Calculated properties

| Crystal | Space group | Functional | Bulk modulus [GPa] |
|---|---|---|---|
| orthorhombic AsP | Pnma, #62 | r2SCAN+D4 | 33 |
| Al2WN4 | R-3 | DFT (r2SCAN) | 175 |